Compound & Space group & System & Method & Remark & Result \\
\hline
polar-oriented GaN with Si$_{3}$N$_{4}$ overlayers & - & N atom (bonded to 1 Si at 1.94 Å and 3 Ga at 1.98 to 2.12 Å; 1.9 Å from the defect's centre; 0.6 Å into the GaN from the interface at the N face (000-1) of GaN) at a Si dangling bond (backed by three N) (charge +1; 0.6 Å into the amorphous Si3N4 from the interface at the N face (000-1) of GaN) in a stack & r2SCAN ΔSCF on HSE06 geometries & atoms' shifts narrowly missed their lab check; one small model of the interface & ΔBE(N 1s) vs. the interior average of defect-free GaN 0.91 eV \\
beta-Ga$_{2}$O$_{3}$ & No. 12 & N–Ti complex (N$_\text{O}$–Ti$_\text{Ga}$), charge 0, on the O site with 3 Ga at 1.84 to 1.94 Å and the Ga site with 6 O at 1.94 to 2.07 Å, atom: N with 1 Ti at 1.80 Å and 2 Ga at 1.85 Å, part of the defect & PBEsol ΔSCF on r2SCAN geometries & such values missed their lab check & N 1s XPS chemical shift vs. N on the O site (q = -1) 0.42 eV \\
SiO$_{2}$-on-Si$_{3}$N$_{4}$ structure & - & N atom (bonded to 2 Si at 1.67 to 1.73 Å and 1 Al at 1.85 Å; bonded to the added Al; 2.9 Å into the amorphous Si3N4 from the interface) at a Si dangling bond (backed by three N) with Al in place of the Si (charge -3; spin moment 1 μB; 2.1 Å into the amorphous Si3N4 from the interface) in a stack & PBEsol ΔSCF on HSE06 geometries & atoms' shifts narrowly missed their lab check; one small model of the interface; the mean of any spin-split line & nitrogen 1s binding energy minus its average over the interior of the amorphous Si$_{3}$N$_{4}$ lacking the defect -2.66 eV \\
clean AlN(10$\bar{1}$0) & - & N atom (bonded to 2 C and Si, and to Al of the surface) of intact adsorbed SiH3(NMe2), at a coverage of 1.08/nm² & HSE06 ΔSCF on r2SCAN+rVV10 geometries & not checked against measurements; at best metastable, as a reacted form is lower & core-level N 1s binding-energy shift (relative to N bonded to 2 C and Si in gaseous SiH3(NMe2)) -0.40 eV \\
clean MgO(100) & - & N atom (bonded to 2 C and Sn) of intact adsorbed Sn(NMe2)4, at a coverage of 0.71/nm² & r2SCAN ΔSCF on r2SCAN+rVV10 geometries & not checked against measurements & N 1s CLS w.r.t. N coordinated to 2 C and 1 Sn in a free Sn(NMe2)4 molecule -1.23 eV; initial-state N 1s CLS (ref.: N bonded to 2 C and Sn in gas-phase Sn(NMe2)4) -0.52 eV; final-state contribution to the N 1s core-level shift vs. N bonded to 2 C and Sn in gas-phase Sn(NMe2)4 -0.71 eV \\
Si(111), with one F on each top Si atom & - & N atom (bonded to 2 C, and to Si of the surface) of intact adsorbed pyridine, coverage 0.87 per nm² & r2SCAN ΔSCF on r2SCAN+rVV10 geometries & not checked against measurements; an idealized termination & N 1s binding energy shift referenced to N bonded to 2 C in gaseous C5H5N 2.42 eV; initial-state part of the N 1s shift (relative to N bonded to 2 C in gaseous pyridine) 4.35 eV; final-state (screening) part of the N 1s shift (relative to N bonded to 2 C in gaseous pyridine) -1.93 eV \\
clean GaAs(110) & - & N atom (bonded to 2 C and Si) of intact adsorbed SiMe2(NMe2)2, at a coverage of 0.74/nm² & PBEsol ΔSCF on r2SCAN+rVV10 geometries & not checked against measurements & N 1s BE shift referenced to N attached to 2 C and one Si in BDMADMS vapor 0.12 eV \\
HfO$_{2}$($\bar{1}$11) (monoclinic, clean surface) & - & N atom (in C2H6N; bonded to 2 C, and to Hf of the surface; N-C 1.45 to 1.46 Å, N-surface Hf 2.14 Å) of the adsorbed product of the step Hf(NMe2)3* → Hf(NMe2)2* + NMe2* (earlier: Hf(NMe2)4 dissociates at its bond to NMe2), at a coverage of 0.76/nm² & HSE06 ΔSCF on r2SCAN+rVV10 geometries & not checked against measurements; the product may have lower forms & N 1s BE shift from N attached to 2 C and one Hf in TDMAHf vapor -0.84 eV \\
amorphous InGaZnO$_{4}$ with a surface OH density of 6.9 nm⁻² & - & N atom (in C11H24N3Zr; bonded to H, 2 C and Zr; donating an H bond to O) of reacted ZrCp(NMe2)3 (turned into C11H24N3Zr (with H from the slab, on Ga and O)), at a coverage of 0.86/nm² & r2SCAN ΔSCF on r2SCAN+rVV10 geometries & not checked against measurements; one small patch, and a learned potential made the glass; the surface is metastable, as it has a lower form; other products may be lower & core-electron binding-energy shift, N 1s, relative to N bonded to 2 C and Zr in ZrCp(NMe2)3 gas, averaged over 3 such sites 1.81 eV; initial-state part of the N 1s shift (relative to N bonded to 2 C and Zr in gaseous ZrCp(NMe2)3, a mean over 3 such atoms) 2.30 eV; final-state (screening) part of the N 1s shift (relative to N bonded to 2 C and Zr in gaseous ZrCp(NMe2)3, a mean over 3 such atoms) -0.49 eV \\
α-GaN & - & Be–F complex (Be$_\text{Ga}$–F$_\text{N}$), charge -1, atom: N with 1 Be at 1.75 Å and 3 Ga at 1.91 to 1.95 Å, 1.8 Å from the defect & HSE06 ΔSCF on r2SCAN geometries & such values missed their lab check & ΔBE(N 1s) vs. defect-free bulk -0.82 eV \\
Ru(0001)-(2×2) with 0.25 ML of O in hcp sites & - & N atom (bonded to H, C and Si; donating an H bond to O; one of 2 alike) of intact adsorbed SiH2(NHtBu)2, at a coverage of 0.57/nm² & PBEsol ΔSCF on r2SCAN+rVV10 geometries & not checked against measurements; at best metastable, as a reacted form is lower & core-level N 1s binding-energy shift (relative to N bonded to H, C and Si in gaseous SiH2(NHtBu)2, after adding the adsorbate-free surface's work function) -0.50 eV \\
chlorinated α-Al$_{2}$O$_{3}$(0001), with 5.1 terminal Cl and 5.1 bridging OH per nm² & - & N atom (in C6H18N3Zr; bonded to 2 C and Zr; one of 2 alike) of the adsorbed product of the step O-H* + Zr(NMe2)4 → O-Zr(NMe2)3* + HNMe2, at a coverage of 0.73/nm² & HSE06 ΔSCF on r2SCAN+rVV10 geometries & not checked against measurements; the product may have lower forms & N 1s core-level shift relative to N bonded to 2 C and Zr in gas-phase Zr(NMe2)4 2.07 eV \\